Computed values

formula, case, functional, remark, "defect concentration giving ΔκL/κL,0 = −10% at 300 K [cm^-3]", "defect concentration giving ΔκL/κL,0 = −50% at 300 K [cm^-3]"
zinc-blende SiC, "Cr_{Si} defect, defect charge +2, carrier-phonon scattering not included", PBEsol (partly with r²SCAN force constants) + T-matrix and Boltzmann transport, "the same calculation in r2SCAN missed its lab check on dopants that give free carriers; the defect's scattering is probably a little low; may not be converged in the phonon mesh; from a small supercell, whose images affect the defect strongly", 7.5e+18, 1.2e+20